compound, case, method, remark, result
amorphous SiO2 with 4.1 OH per nm², "reaction C5H13O3Si* + H* → C5H14O3Si at a full inhibitor layer of trimethoxy(propyl)silane (bound by Si(nPr)(OMe)3 + H* → SiC5H13O2* + CH4O; 2.8 per nm²), 1.45 nm² cell", r2SCAN+rVV10, this method missed its lab check on layers' densities and losses; a higher saddle may lie on the way; one patch of a glass that a learned potential made; the slab has a lower form, activation energy barrier 3.66 eV
otherwise Cl-covered Si(001)-2×1, "reaction AsH3(g) → AsH2* + H* (dissociative adsorption) at the two atoms of one dimer (bare Si and bare Si), 2.36 nm² cell", HSE06-D3(BJ)//r2SCAN+rVV10 with a ωB97M-V cluster correction, r2SCAN+rVV10 missed its lab check on barriers, forward reaction barrier from the adsorbed state 0.82 eV; relative energy of the transition state (zero = separated reactants) -0.45 eV; activation energy of the reverse reaction 2.29 eV